Computed values

AlSi7C7N (R3m) by HSE → magnetic moment 0.00 μB/atom
Rb6In3As5 (Cmce) by HSE → computed energy gap 1.11 eV